DFT results

crystal; symmetry; method; result
CaZn2Br6·6H2O; C2/m, no. 12; HSE06; "calculated E_g^dir 5.02 eV; calculated band gap including spin-orbit coupling 4.94 eV"
MnPt2Se6; C2/m, no. 12; HSE06; "calculated E_g^dir 0.40 eV; calculated band gap including spin-orbit coupling 0.33 eV"
BaCu2F8; P-1; HSE06; calculated E_g^dir 3.00 eV
AgGa2O2(PO4); C2/c, no. 15; HSE06; "calculated E_g^dir 4.10 eV; calculated band gap including spin-orbit coupling 3.91 eV"